Calculated properties

At the r²SCAN+rVV10 level, the reaction O-SiPh(OMe)2* + H2O → O-SiPh(OH)(OMe)* + MeOH (co-reactant's ligand exchange; following O-H* + SiPh(OMe)3 → O-SiPh(OMe)2* + MeOH; the grafted Si is bonded to one O of the surface) on α-cristobalite SiO2(101) with 4.9 single silanols per nm² (1.63 nm² cell) shows a TS distance between the Si and O atoms that become bonded of 1.79 Å, a TS bond distance H-O, shorter of the two bonds formed in the reaction of 1.26 Å, a distance between H and O at the transition state, the longer of two bonds the reaction forms of 1.39 Å, a TS bond length of the shorter of the two O–H bonds that are cleaved of 1.07 Å, a transition-state interatomic distance of the O–H bond broken in the reaction, larger of two values of 1.16 Å and a d(Si–O) at the TS (bond cleaved) of 1.93 Å.
At the r²SCAN+rVV10 level, the etch step (*Si)3SiF + H2O(g) → (*Si)3Si(OH) + HF(g) (H2O replacing F) on F-terminated Si(111) (one F per surface Si atom) (computational cell spanning 1.15 nm² in the surface plane) shows a Si-O distance at the transition state (a bond that the reaction forms) of 1.80 Å, a F-H distance at the transition state (a bond that the reaction forms) of 1.27 Å, a scissile O–H bond length in the transition structure of 1.11 Å, a scissile Si–F bond length in the transition structure of 2.10 Å and a ν<sub>imag</sub>(TS) (lower bound) of 618 1/cm.